compound & space group & functional & atomic volume [Å3/atom] \\
\hline
monoclinic NbSe$_5$Ta & Pm, No. 6 & GGA-PBE & 34 \\